DFT results

compound; symmetry; functional; remark; magnetic moment [μB/atom]
SnPd3Ba; Imma; r2SCAN; -; 0.00
Pt5Sc3; P-62m; r2SCAN; -; 0.00
U2V2O11; P21/c; HSE06; -; 0.00
AgTlTe2; P4/nmm; r2SCAN+rVV10; -; 0.00
Ag6Au5; C2/m; r2SCAN+rVV10; -; 0.00
ε-diindium trisulfide; -; HSE06; -; 0.00
Ni12CuCa7O32; Cm; r2SCAN+U; the magnetic order is undecided; 0.02
lead manganese tungstate (Pb2MnWO6); Fm-3m; r2SCAN+U; -; 0.00
calcium tellurite (CaTeO3); P2_1; HSE06; -; 0.00
Al31GaN32; P-43m; r2SCAN; -; 0.00
Pt7MnGe2; I4/mmm; r2SCAN; -; 0.00
W5Nb3; R-3m; r2SCAN; -; 0.00
AlInBaTe4; P4/nbm; r2SCAN+rVV10; -; 0.00
ZnNiGe2O6; C2/c; r2SCAN+U; -; 0.00
SnMg2GeP4; I-4; r2SCAN; -; 0.00
Ba4InI3; P2/c; r2SCAN+rVV10; -; 0.05
D022 tantalum trialuminide; -; r2SCAN; -; 0.00
Nb2Ta4C5; C2/m; r2SCAN; -; 0.00
GaTa5B2; I4/mcm; r2SCAN; -; 0.00
Cu8SrBa15O24; C2; r2SCAN+U; -; 0.00
Mo8ClF47; I4mm; HSE06+D3; -; 0.00
NaBa8Ag7Te8F8; I-4m2; r2SCAN+rVV10; -; 0.00
zirconium digermanide (ZrGe2); Fddd; r2SCAN; -; 0.00
Bi2SnSe4; R-3m; HSE06+D3; -; 0.00
magnesium metavanadate (MgV2O6); P-1; r2SCAN; -; 0.00
Pb3Zr5; P6_3/mcm; PBEsol; -; 0.00
BeDyCsTe3; Cmcm; HSE06; 4f moments left out; 0.00
BiIn11W12O48; Cmmm; r2SCAN+U; the magnetic order is undecided; 0.17
NbCu16Bi7O32; C2; r2SCAN+U; the magnetic order is undecided; 0.00
AlCd2AgSe4; I-42m; r2SCAN+rVV10; -; 0.00
Zr2GeTe; P6_3/mmc; r2SCAN; -; 0.00
Ba2Nd2Fe4O11; Cmmm; HSE06; 4f moments left out; 0.00